Calculated properties

When a Si atom (bonded to 3 O at 1.62 to 1.63 Å and 1 Si at 2.55 Å; 1.3 Å from the defect's centre; 5.3 Å into the amorphous SiO2 from the interface) at an O vacancy (charge 0; 5.5 Å into the amorphous SiO2 from the interface) in a stack of SiO2 on Si(110) is calculated with r2SCAN ΔSCF on HSE06 geometries (remark: atoms' shifts narrowly missed their lab check; one small model of the interface; the frozen core made Si's shifts 12% too large in test molecules), the core-level Si 2p binding-energy shift (relative to the same atom without the defect) is -0.61 eV.